Calculated properties

Within CCSD(T) with measured sublimation enthalpies and rev-vdW-DF2's formation energy of the solid, the deposition reaction MoBr₄ + 3 SiH₃CH₃ → MoSi₂ + SiBr₄ + 3 H₂ + 3 CH₄ (solid MoSi₂, all other species gaseous) is found to have a change in enthalpy on reaction, ΔH, at 298 K of -5.68 eV.